{"compound": "BaFeRhP2", "space_group": "I-4m2", "method": "r²SCAN", "density of states within about 0.2 eV of the Fermi level [states/eV per atom]": 0.363}
{"compound": "monoclinic Cu2ZnGeSe3Te", "space_group": "Cm", "method": "vdW-DF", "density of states within about 0.2 eV of the Fermi level [states/eV per atom]": 0.043}
{"compound": "tetragonal LaAgSi", "space_group": "I4_1md", "system": "-2.4% biaxial strain in the (001) plane", "method": "r²SCAN", "density of states within about 0.2 eV of the Fermi level [states/eV per atom]": 0.640, "energy relative to the unstrained cell [meV/atom]": 13.03, "mean in-plane stress, positive in tension [GPa]": -3.857}
{"compound": "CaAu2AgZn2", "space_group": "P-3m1", "system": "-3% biaxial strain in the (0001) plane", "method": "LDA", "density of states within about 0.2 eV of the Fermi level [states/eV per atom]": 0.362, "energy relative to the unstrained cell [meV/atom]": 18.73, "mean in-plane stress, positive in tension [GPa]": -5.748}
{"compound": "NbRuIrCu", "space_group": "Pmmm", "method": "vdW-DF3-opt2", "density of states within about 0.2 eV of the Fermi level [states/eV per atom]": 0.906, "mean Fermi velocity [10⁵ m/s]": 2.934}
{"compound": "tetragonal Sr4SnP", "space_group": "P4/mmm", "method": "GGA-PBEsol", "density of states within about 0.2 eV of the Fermi level [states/eV per atom]": 0.453, "shear modulus (Hill average) [GPa]": 17.24, "Young's modulus (Hill average) [GPa]": 43.80, "elastic constant C11 [GPa]": 54.53, "elastic constant C12 [GPa]": 28.63, "elastic constant C13 [GPa]": 12.50}
{"compound": "tetragonal La3Zn2Sn", "space_group": "P4/mmm", "system": "on the lattice of La3Zn2Al", "method": "GGA-PBEsol", "density of states within about 0.2 eV of the Fermi level [states/eV per atom]": 0.918, "Drude plasma energy (mean over directions) [eV]": 3.872, "Drude plasma energy (in the basal plane) [eV]": 3.963, "Drude plasma energy (along c) [eV]": 3.681, "resistivity times mean free path, ρλ (mean over directions) [10⁻¹⁶ Ω m²]": 14.73, "resistivity times mean free path, ρλ (in the basal plane) [10⁻¹⁶ Ω m²]": 13.82}
{"compound": "NbRuIrCo", "space_group": "Pmmm", "system": "at 1.5 GPa", "method": "optB88-vdW", "density of states within about 0.2 eV of the Fermi level [states/eV per atom]": 0.886, "mean Fermi velocity [10⁵ m/s]": 4.046}